Crystal, Symmetry, Case, Theory, Electron affinity χ [eV]
InGa2As3, "Imm2, No. 44", "(100) surface, slab thickness = 8.1 Å", HSE06@PBE, 3.6